First-principles data

Formula	Case	Theory	ΔS(298 K, 1 bar) relative to separated reactants [J/(mol K)]	Σq_Hirshfeld (atoms of reactant 1) [e]
reactant-side complex (gas-phase protolysis, PtH2F4 + H2 → PtH3F3 + HF)	singlet	ωB97X-D3(BJ)	-71.7	0.00